crystal, space group, system, theory, shortest distance from V to the nearest V [Å], shortest distance from V to the nearest Si [Å], shortest distance from Si to the nearest Si [Å]
hexagonal VSi₂ (vanadium disilicide), "P6₂22, hexagonal", "randomly distributed Si vacancies, 5% of Si sites, equivalent to 3.2 per 100 total lattice sites", DFT-PBEsol, 2.97, 2.42, 2.39